Crystal & Symmetry & Case & Theory & Remark & Result \\
\hline
polar orthorhombic (Pca21) Hf0.25Zr0.75O2 with Al on 6.25% of the cation sites and compensating vacancies on 1.56% of the O sites & - & stress-free, one Zr23Hf7Al2O63 SQS, homogeneous ferroelectric reversal along the tetragonal-mediated path & r²SCAN+rVV10 & this method missed its lab check; real films switch at far lower fields & intrinsic switching field from the maximum slope of the energy path, forward 7.9 MV/cm; theoretical intrinsic coercivity from the steepest slope of the polarization-reversal path, backward 3.7 MV/cm \\
the reaction N2H4* → NH2NH* + H* on Ir(111) precovered with 1.9 acac per nm² & - & 1.61 nm² cell, acac: acetylacetonate & rev-vdW-DF2 & this method missed its lab check on clean surfaces' barriers; any barrier to entering the layer is left out & apparent activation barrier, referenced to the gas-phase reactant -0.92 eV \\
amorphous In-Zn oxide (In:Zn = 1:5) & - & Zn atom (bonded to 4 O; 3.54 Å from the defect) at two interstitial H from a split H2 (charge 0; as one H on metal and a hydroxyl; the metals nearest to either H are Zn at 1.7 Å, Zn at 1.7 Å, Zn at 2.3 Å, Zn at 2.4 Å and Zn at 2.6 Å) & r2SCAN meta-GGA & not checked against measurements; a learned potential made the glass; with the core hole its sign may differ & Zn 1s BE shift (initial state only) vs. mean Zn BE of the defect-free film 0.03 eV; initial-state contribution to the Zn 1s binding energy shift, referenced to the same atom with no defect present 0.10 eV \\
the reaction HCOOH* → CHOH* + O* on Ru(10-15) precovered with 8.9 CO per nm² & - & 1.35 nm² cell & RPBE//rev-vdW-DF2 & the layer rearranges into a higher form than its reference, and a lower one may exist; the barrier may be too high, as the path starts above the reactants' lowest state; the search may have missed a lower arrangement of the layer; the reactant is unbound in this method, so this means little & intrinsic activation energy of the surface step, from the adsorbed reactant 1.77 eV \\
ordered Ga0.25Al0.75P & P-43m, no. 215 & Al-site Ir, ordered structure, atoms exchanged with the bulk elements & HSE06 hybrid DFT & a hybrid suits this metal reservoir poorly; not checked against measurements & formation energy with the Fermi level at midgap 2.54 eV; favoured charge state with the Fermi energy at the middle of the band gap 0.00 e; defect formation energy of the +2 charge state for EF at the valence band edge 1.34 eV; defect formation energy of the +1 charge state for EF at the valence band edge 1.66 eV; defect formation energy of the 0 charge state for EF at the valence band edge 2.54 eV; defect formation energy of the -1 charge state for EF at the valence band edge 4.06 eV \\
monoclinic HfO2(-111) ALD starting surface with 2.3 terminal hydroxyls and 2.3 bridging hydroxyls (OH) per nm² & - & reaction O-H* + HfCl4 → O-HfCl3* + HCl (first ligand exchange), 1.31 nm² surface cell & RPBE//r²SCAN+rVV10 & r2SCAN+rVV10 missed its lab check on barriers; other bonds change too & ΔE‡ (largest minimum-to-saddle-point energy rise) 0.94 eV \\
CH2CH* → CH2* + CH* on the Al/Cu-terminated θ-CuAl2(101) surface & - & - & RPBE//rev-vdW-DF2 & not checked against measurements & ΔE_rxn (species adsorbed separately) 0.88 eV \\
amorphous HfO2 layer between (111)-oriented TiN electrodes with an additional 5.2 oxygen atoms per square nanometre & - & model's 21 Hf atoms bonded to six O in the amorphous HfO2 in a stack & PBEsol on r²SCAN geometries & atoms' shifts narrowly missed their lab check; one small model of the interface; the stack has a lower, rebuilt form; the shift's zero is unsure by a few tenths of an eV; the frozen core made Hf's shifts 21% too large in test molecules & average initial-state Hf 4f binding energy minus the mean value in the amorphous HfO2 layer 3–5.5 Å from the metal 0.03 eV; minimum initial-state contribution to the Hf 4f binding-energy shift, measured from the mean line 3 to 5.5 Å into the amorphous HfO2 from the metal -0.75 eV; Hf 4f ΔBE (initial state, max) vs. the a-HfO2 average at 3–5.5 Å from the metal 0.45 eV \\
aqueous conversion of [Ba(H3SiO4)(H2O)8]⁺ (capped square antiprismatic, singlet, ligand bound by 1 OH, protonated at O ×2 and coordinated O) to [Ba(H3SiO4)(H2O)7]⁺ (dodecahedral, singlet, ligand bound by 1 OH, protonated at O ×2 and coordinated O) & - & balanced by liquid water; ligand, in any protonation state: silicate & PBE0-D3(BJ)/SMD//B3LYP-D4 with no outer waters & not checked against measurements & ΔG⦵ at 25 °C 2.4 kJ/mol \\
SiHCl3 + CH3CH2OH → SiCl3OCH2CH3 + H2 (gas-phase protonolysis) & - & - & r²SCAN-D4//ωB97X-D3(BJ) & - & enthalpy of reaction at 298 K -112.6 kJ/mol \\
aqueous-phase ligand exchange between [TeO(OH)2(H2O)2] and C2H5NO2 yielding [TeO(C2H5NO2)(OH)2(H2O)] + H2O & - & ligand, in any protonation state: glycinate & PBE0-D3(BJ)/SMD//B3LYP-D4 with 12 explicit outer waters & not checked against measurements, and ωB97M-V/SMD's mean absolute error on binding constants is 2.5 log units & logarithm of the equilibrium constant (log_10 K) at 25 °C -1.3 \\
a-InGaZnO (In:Ga:Zn = 5:1:3) & - & O atom (bonded to 3 In and 1 Ga; to 1 In and 2 Ga without the defect; 2.55 Å from the defect) at interstitial H (charge -1; as H on metal; nearest metals Zn at 1.7 Å, Zn at 1.9 Å, In at 2.3 Å, Ga at 2.4 Å and Zn at 3.1 Å) & r2SCAN meta-GGA & such values missed their lab check; a learned potential made the glass; usually not the lowest form at this charge & ¹⁷O quadrupolar coupling constant C_Q 3.20 MHz; EFG tensor asymmetry 0.87 \\